Calculated properties

We ran r2SCAN+rVV10 on NbTe2 [P-6m2, #187] and found that its Nb 4d PDOS at EF (states/eV/Nb atom) is 0.84, its Te 5s PDOS at EF (states/eV/Te atom) is 0.010 and its Te 5p PDOS at EF (states/eV/Te atom) is 0.18.